Computed values

| compound | symmetry | case | lab value | functional | remark | result |
|---|---|---|---|---|---|---|
| MnPd5 | C2/m | - | - | PET-OMat-S (machine-learned potential) | not the ground state | formation energy from the elements -0.17 eV per atom |
| AgTaHf(110) | P4/nmm, No. 129 | thickness t = 14.4 Å | - | DFT-HSE06 | - | electron work function 4.46 eV |
| Al6GaP4As3 | R3m, No. 160 | neutral Al monovacancy (V_Al) (site 3 of 6), relative to the pure elements, supercell of 42 atoms | - | DFT (LDA) | doubtful: it includes the strain energy of another functional's geometry | E_f 5.28 eV |
| Al3NiAu2Zr2Hf | Amm2, No. 38 | - | - | HSEsol | - | electronic DOS in a window of about ±0.4 eV centered on the Fermi energy 0.304 states/eV per atom |
| TlCs2As(010) | P21/m, No. 11 | thickness t = 5.0 Å | - | DFT-PBEsol | - | surface energy per unit area 0.20 J/m² |
| AuCu5Pt4Ba2 | Cmmm, No. 65 | - | - | DFT-r2SCAN | - | electronic DOS in a window of about ±0.4 eV centered on the Fermi energy 0.375 states/eV per atom; VRH shear modulus G 41.91 GPa; VRH Young's modulus 111.8 GPa; ΔH_mix relative to BaPt2Au3 (P6/mmm) and BaPt2Cu3 (P6/mmm) -11.28 meV atom⁻¹; VRH Poisson's ratio 0.334; longitudinal sound velocity v_l (polycrystalline) 3.773 km s⁻¹ |
| Y3PtIn5 | P-62m | (10-10) surface, 12.8 Å film | - | DFT (LDA) | doubtful: it includes the strain energy of another functional's geometry | surface energy per unit area 1.27 J/m² |
| Ag2Y2Te3S | Cm, No. 8 | - | - | DFT-PBEsol | - | volume 26.1 Å^3/atom |
| AgTi2 | I4/mmm, No. 139 | In substituting for Ti (In_Ti), 1 in every 18 substituted | - | DFT-PBEsol | - | electronic DOS in a window of about ±0.4 eV centered on the Fermi energy 0.788 states/eV per atom |
| BaSrCdPBi(100) | Cmc21, No. 36 | thickness t = 9.2 Å | - | DFT-HSE06 | - | EA 2.79 eV |
| CoIr4(110) | I4/m, No. 87 | thickness t = 12.6 Å | - | SCAN+rVV10 | - | electronic DOS in a window of about ±0.2 eV centered on the Fermi energy 0.965 states/eV per atom; spin polarization near the Fermi level -5.72 %; maximum spin magnetic moment on a single atom 1.792 μ_B |
| Al2Ga2Se4TeS | P1 | - | - | DFT-HSE06 | - | ΔH_mix relative to Ga4Se4TeS (Pmm2) and Al4Se4TeS (Pmm2) 1.512 meV atom⁻¹ |
| CdAuCsSe2 | C2/m, No. 12 | neutral Cs monovacancy (V_Cs), simulation box of 30 atoms | - | DFT-r2SCAN | - | average outward displacement of the defect's nearest neighbors 0.036 Å; maximum displacement of a host atom from its unrelaxed position 0.288 Å |
| Ru5CuAl6 | C2/m | - | - | DFT-r2SCAN | - | a 7.342 Å; length of lattice vector b 12.54 Å; cell parameter along the c axis 4.192 Å |
| AgS2 | Fmmm, No. 69 | Hg substituting for Ag (Hg_Ag), 1 in every 10 substituted | - | HSE06+D3(BJ) | doubtful: it includes the strain energy of another functional's geometry | substitutional energy 0.41 eV |
| arsenic(III) selenide | Pnma, No. 62 | - | As2Se3 (amorphous): optical gap = 1.75 eV (approximate) | DFT-PBEsol | - | computed VBM–CBM gap 0.43 eV |
| Sc6N5 | C2/m, No. 12 | neutral N monovacancy (V_N) (site 2 of 3), Sc-rich environment, 33 atoms per supercell | - | DFT-PBEsol | - | E_f 0.21 eV |
| Ga4YbMg | P-6m2, No. 187 | Ca substituting for Yb (Ca_Yb), 1 in every 6 substituted | - | DFT-PBEsol | - | substitutional energy 0.33 eV |
| GaIn4P4As(100) | I-4m2, No. 119 | thickness t = 6.2 Å | - | vdW-DF2 | - | EA 4.93 eV |
| VNb5 | C2/m, No. 12 | Mo substituting for Nb (Mo_Nb) (site 3 of 3), 1 in every 20 substituted | - | DFT-PBEsol | - | substitutional energy -0.27 eV |
| Al2AgZr2 | P4/mbm, No. 127 | - | - | DFT-r2SCAN | - | a 6.658 Å; cell parameter along the c axis 4.308 Å; crystal density 5.988 g/cm^3; average distance from each atom to its closest neighbor 2.692 Å; minimum atomic pair distance r_min 2.583 Å |
| RhIn2S4 | Imma | neutral In interstitial, 28-atom cell, from the pure elements | - | DFT-r2SCAN | - | E_f 0.79 eV |
| AlLaGe2 | - | (001)-oriented film, ~7 Å thick, indexed on the ordered crystal's axes | - | vdW-DF-C09 | - | electronic DOS in a window of about ±0.2 eV centered on the Fermi energy 0.346 states/eV per atom |
| NiSc2La | P4/mmm, No. 123 | Co substituting for Ni (Co_Ni), 1 in every 8 substituted | - | MS-PBEl | - | electronic DOS in a window of about ±0.4 eV centered on the Fermi energy 1.069 states/eV per atom |